First-principles data

[HSE06 (partly with r²SCAN force constants) + T-matrix and Boltzmann transport] β-Ga2O3 in C2/m, Ta on Ga's site, octahedral Ga site, charge +2, no free-carrier scattering, 1e20 defects/cm³ (remark: the same calculation in r2SCAN missed its lab check on dopants that give free carriers; the defect's scattering is probably a little low; the longest shear waves are probably too slow): mean phonon-defect scattering rate (1 THz) = 1.2 ns⁻¹
[PBEsol (partly with r²SCAN force constants) + T-matrix and Boltzmann transport] 3C-silicon carbide in F-43m, Mo replacing Si, 1E20 defects/cc, defect charge +2, free-carrier scattering off (remark: the same calculation in r2SCAN missed its lab check on dopants that give free carriers; the defect's scattering is probably a little low; from a small supercell, whose images affect the defect strongly): mean phonon-defect scattering rate (2 THz) = 0.83 ns⁻¹, mean phonon-defect scattering rate (3 THz) = 6.3 ns⁻¹, mean phonon-defect scattering rate (4 THz) = 46 ns⁻¹, mean phonon-defect scattering rate (6 THz) = 260 ns⁻¹, mean phonon-defect scattering rate (8 THz) = 110 ns⁻¹, mean phonon-defect scattering rate (12 THz) = 100 ns⁻¹
[PBEsol (partly with r²SCAN force constants) + T-matrix and Boltzmann transport] indium gallium zinc oxide (ZnInGaO4) in R3m, Sb replacing Zn, ordered model, q = +3, n_def = 1×10²⁰ cm⁻³, without phonon-carrier scattering (remark: the same calculation in r2SCAN missed its lab check on dopants that give free carriers; the defect's scattering is probably a little low; the real, disordered material conducts heat much less well): mean phonon-defect scattering rate (0.5 THz) = 0.077 ns⁻¹, mean phonon-defect scattering rate (1 THz) = 1.3 ns⁻¹, mean phonon-defect scattering rate (1.5 THz) = 8.7 ns⁻¹, mean phonon-defect scattering rate (2 THz) = 70 ns⁻¹, mean phonon-defect scattering rate (3 THz) = 84 ns⁻¹, mean phonon-defect scattering rate (4 THz) = 100 ns⁻¹
[r²SCAN + T-matrix and Boltzmann transport] diamond (carbon), substitutional I, 1E20 defects/cc, defect charge +1, free-carrier scattering off (remark: this method missed its lab check on dopants that give free carriers): mean phonon-defect scattering rate (4 THz) = 17 ns⁻¹, mean phonon-defect scattering rate (6 THz) = 1100 ns⁻¹, mean phonon-defect scattering rate (8 THz) = 200 ns⁻¹, mean phonon-defect scattering rate (12 THz) = 130 ns⁻¹, mean phonon-defect scattering rate (16 THz) = 160 ns⁻¹, mean phonon-defect scattering rate (24 THz) = 170 ns⁻¹
[PBEsol (partly with r²SCAN force constants) + T-matrix and Boltzmann transport] B4 zinc oxide, interstitial H atom, 1E20 defects/cc, defect charge +1, free-carrier scattering off (remark: the same calculation in r2SCAN missed its lab check on dopants that give free carriers; the defect's scattering is probably a little low; rough, as an atom is too loosely held to be harmonic): mean phonon-defect scattering rate (1.5 THz) = 130 ns⁻¹, mean phonon-defect scattering rate (2 THz) = 70 ns⁻¹, mean phonon-defect scattering rate (3 THz) = 54 ns⁻¹, mean phonon-defect scattering rate (4 THz) = 49 ns⁻¹
[PBEsol (partly with r²SCAN force constants) + T-matrix and Boltzmann transport] zinc-blende GeSi, Ru replacing Ge, ordered cell, neutral defect density 1e20 cm⁻³ (remark: the same calculation in r2SCAN missed its lab check; from a small supercell, whose images affect the defect strongly; the real, disordered material conducts heat much less well): mean phonon-defect scattering rate (0.5 THz) = 0.011 ns⁻¹, mean phonon-defect scattering rate (1 THz) = 0.18 ns⁻¹, mean phonon-defect scattering rate (1.5 THz) = 0.96 ns⁻¹, mean phonon-defect scattering rate (2 THz) = 9.1 ns⁻¹, mean phonon-defect scattering rate (3 THz) = 50 ns⁻¹, mean phonon-defect scattering rate (4 THz) = 47 ns⁻¹
[r²SCAN + T-matrix and Boltzmann transport] B1 magnesium oxide, La replacing Mg, 1E20 defects/cc, defect charge +1, free-carrier scattering off (remark: this method missed its lab check on dopants that give free carriers; the defect's scattering is probably a little low): mean phonon-defect scattering rate (2 THz) = 3.3 ns⁻¹, mean phonon-defect scattering rate (3 THz) = 59 ns⁻¹, mean phonon-defect scattering rate (4 THz) = 400 ns⁻¹, mean phonon-defect scattering rate (6 THz) = 91 ns⁻¹, mean phonon-defect scattering rate (8 THz) = 170 ns⁻¹, mean phonon-defect scattering rate (12 THz) = 240 ns⁻¹
[r²SCAN + T-matrix and Boltzmann transport] diamond cubic silicon in Fd-3m, substitutional Zr, neutral, Zr relaxed off-center, defect concentration 1 × 10²⁰ cm⁻³ (remark: this method missed its lab check): mean phonon-defect scattering rate (1 THz) = 0.39 ns⁻¹, mean phonon-defect scattering rate (1.5 THz) = 2.7 ns⁻¹, mean phonon-defect scattering rate (2 THz) = 20 ns⁻¹, mean phonon-defect scattering rate (3 THz) = 260 ns⁻¹, mean phonon-defect scattering rate (4 THz) = 200 ns⁻¹, mean phonon-defect scattering rate (6 THz) = 150 ns⁻¹
[PBEsol (partly with r²SCAN force constants) + T-matrix and Boltzmann transport] 2H-aluminum nitride, H replacing N, q = -1, S = 1/2, H displaced into an interstitial-vacancy-like configuration, defect density 1e20 cm⁻³, without electron-phonon scattering (remark: the same calculation in r2SCAN missed its lab check on dopants that give free carriers; the defect's scattering is probably a little low; leaves out scattering by the defect's spin or reorientation; the change in the bonds probably reaches beyond the atoms calculated; from a small supercell, whose images affect the defect strongly): mean phonon-defect scattering rate (2 THz) = 7.4 ns⁻¹, mean phonon-defect scattering rate (3 THz) = 130 ns⁻¹, mean phonon-defect scattering rate (4 THz) = 160 ns⁻¹, mean phonon-defect scattering rate (6 THz) = 150 ns⁻¹, mean phonon-defect scattering rate (8 THz) = 130 ns⁻¹, mean phonon-defect scattering rate (12 THz) = 160 ns⁻¹
[PBEsol (partly with r²SCAN force constants) + T-matrix and Boltzmann transport] BN in F-43m, P on B's site, charge +1, 1 unpaired electron, no free-carrier scattering, 1e20 defects/cm³ (remark: the same calculation in r2SCAN missed its lab check on dopants that give free carriers; the defect's scattering is probably a little low; leaves out scattering by the defect's spin or reorientation): mean phonon-defect scattering rate (3 THz) = 0.12 ns⁻¹, mean phonon-defect scattering rate (4 THz) = 0.39 ns⁻¹, mean phonon-defect scattering rate (6 THz) = 2.5 ns⁻¹, mean phonon-defect scattering rate (8 THz) = 13 ns⁻¹, mean phonon-defect scattering rate (12 THz) = 180 ns⁻¹, mean phonon-defect scattering rate (16 THz) = 120 ns⁻¹
[HSE06 (partly with r²SCAN force constants) + T-matrix and Boltzmann transport] alpha-alumina in R-3c, Fe replacing Al, charge q = 0, 2S = 5, n_def = 1×10²⁰ cm⁻³ (remark: the same calculation in r2SCAN missed its lab check; leaves out scattering by the defect's spin or reorientation): mean phonon-defect scattering rate (2 THz) = 0.14 ns⁻¹, mean phonon-defect scattering rate (3 THz) = 0.96 ns⁻¹, mean phonon-defect scattering rate (4 THz) = 4.8 ns⁻¹, mean phonon-defect scattering rate (6 THz) = 120 ns⁻¹, mean phonon-defect scattering rate (8 THz) = 89 ns⁻¹, mean phonon-defect scattering rate (12 THz) = 62 ns⁻¹
[r²SCAN + T-matrix and Boltzmann transport] wurtzite gallium nitride, Au replacing Ga, 1 × 10^20 defects per cm^3, each with charge +1 and 3 unpaired electrons, no phonon scattering by free carriers (remark: this method missed its lab check on dopants that give free carriers; the defect's scattering is probably a little low; leaves out scattering by the defect's spin or reorientation): mean phonon-defect scattering rate (1 THz) = 0.34 ns⁻¹, mean phonon-defect scattering rate (1.5 THz) = 4.3 ns⁻¹, mean phonon-defect scattering rate (2 THz) = 150 ns⁻¹, mean phonon-defect scattering rate (3 THz) = 48 ns⁻¹, mean phonon-defect scattering rate (4 THz) = 36 ns⁻¹, mean phonon-defect scattering rate (6 THz) = 56 ns⁻¹